formula, symmetry, theory, result
monoclinic C14H12CuN6NiO2, C2/c, r2SCAN+rVV10 shifted to the HSE06 gap, energy at which direct absorption first reaches 10 per micrometre 4.96 eV
monoclinic CaLiN3Np, P21/m, r2SCAN shifted to the HSE06 gap, energy at which direct absorption first reaches 10 per micrometre 3.10 eV
monoclinic Cs2LiNp2S6, C2/m, r2SCAN+rVV10 shifted to the HSE06 gap, energy at which direct absorption first reaches 10 per micrometre 1.12 eV
TlZnMoF6, Imma, r2SCAN+U shifted to the HSE06 gap, energy at which direct absorption first reaches 10 per micrometre 5.71 eV
CsK2CoO2, I4/mmm, r2SCAN shifted to the HSE06 gap, energy at which direct absorption first reaches 10 per micrometre 3.84 eV
tetragonal LiMnO2, I41/amd, r2SCAN+U shifted to the HSE06 gap, energy at which direct absorption first reaches 10 per micrometre 3.87 eV
orthorhombic AuCsTe3U, Cmcm, r2SCAN+rVV10 shifted to the HSE06 gap, energy at which direct absorption first reaches 10 per micrometre 2.17 eV
monoclinic O4Se3Tc, Pm, r2SCAN+rVV10 shifted to the HSE06 gap, energy at which direct absorption first reaches 10 per micrometre 0.82 eV
orthorhombic C6H4CuNO2, Fdd2, r2SCAN+rVV10 shifted to the HSE06 gap, energy at which direct absorption first reaches 10 per micrometre 2.47 eV
ZnFe4F12, C2/m, r2SCAN+U shifted to the HSE06 gap, energy at which direct absorption first reaches 10 per micrometre 4.48 eV
orthorhombic AsHgSbSr2, Cmc21, r2SCAN+rVV10 shifted to the HSE06 gap, energy at which direct absorption first reaches 10 per micrometre 1.51 eV
monoclinic Br8Fe2In, Cm, r2SCAN+U+rVV10 shifted to the HSE06 gap, energy at which direct absorption first reaches 10 per micrometre 2.78 eV
tetragonal AsFSe2Sr, P4/nmm, r2SCAN+rVV10 shifted to the HSE06 gap, energy at which direct absorption first reaches 10 per micrometre 0.66 eV; α_dir(589 nm) 65 per μm
monoclinic C14H10O8, C2/c, r2SCAN+rVV10 shifted to the HSE06 gap, energy at which direct absorption first reaches 10 per micrometre 3.28 eV
tetragonal Br4CsGeK, I4mm, r2SCAN+rVV10 shifted to the HSE06 gap, energy at which direct absorption first reaches 10 per micrometre 2.03 eV